Computed values

α-cristobalite SiO2(101) surface with 4.9 single silanol groups/nm², reaction O-GaEt2* + H2 → O-GaHEt* + C2H6 (co-reactant's ligand exchange; following O-H* + GaEt3 → O-GaEt2* + C2H6; the grafted Ga is bonded to one O and one OH of the surface), 1.63 nm² surface cell by HSE06-D3(BJ)//r2SCAN+rVV10 => theoretical electronic gap of the thin slab model with its surface states prior to the reaction step 5.45 eV, slab HOMO energy vs. vacuum before reaction -6.72 eV, lowest unoccupied energy level of the starting slab with respect to vacuum -1.28 eV, theoretical thin-slab band gap with surface states for the activated complex 5.50 eV, theoretical electronic gap of the thin slab model with its surface states following the reaction and release of any volatile product 6.02 eV, E_HOMO (slab, vs. vacuum, after reaction, any gas product removed) -7.26 eV